{"formula": "(001) α-MoCs₂O₄ surface", "sg": "Pnma, #62", "xc": "r2SCAN", "ionization potential (IP) [eV]": 5.7}
{"formula": "Heusler AlTiFe₂", "xc": "r2SCAN", "mean atomic volume [Å3/atom]": 12}
{"formula": "Sr23RhHf4O32", "sg": "Amm2", "xc": "r2SCAN", "ΔE_f [eV atom⁻¹]": -3.1}
{"formula": "Mn₃GeC", "sg": "Pm3̄m, #221", "xc": "r2SCAN", "net magnetic moment μ [μB per atom]": 0.0}